orthorhombic Hf₂ZnC (Cmcm, no. 63), (001) slab, 4.5 Å film
functional: r2SCAN+SOC
electron work function: 3.49 eV

cubic TaW (Fd-3m, no. 227), (110) slab, 6.8 Å film
functional: hybrid DFT (HSE06)
electron work function: 4.89 eV

D019 Co₃Pt (P6₃/mmc, no. 194), (0001) slab, 4.1 Å film
functional: r2SCAN+SOC
electron work function: 5.02 eV

tetragonal PdAl₄Si (I4₁/amd, no. 141), (110) slab, 6.3 Å film
functional: DFT (r2SCAN)
electron work function: 4.53 eV